DFT results

| Compound | Case | Theory | Remark | Stable charge with the Fermi level at the VBM of amorphous In3GaZn2O8 [e] | Stable charge with the Fermi level at the CBM of amorphous In3GaZn2O8 [e] |
|---|---|---|---|---|---|
| extra O atom at an interstitial site near the amorphous HfO2/amorphous In3GaZn2O8 interface | 0.3 Å into the amorphous In3GaZn2O8 from interface 2, bonded to 1 Hf + 1 In + 1 O at charge 0, bonded to 2 Hf + 1 In at charge -2 | HISS | one site in one model; shallow levels aren't counted; its depth differs with its charge | 0.00 | -2 |